Computed values

Calculations on C in an interstitial position (C_i) in beta-silicon nitride in P6_3/m (charge state +1, C1 symmetry) with HSE06 at r2SCAN's lattice yield a bond length C-N (the shortest at the defect) of 1.361 Å.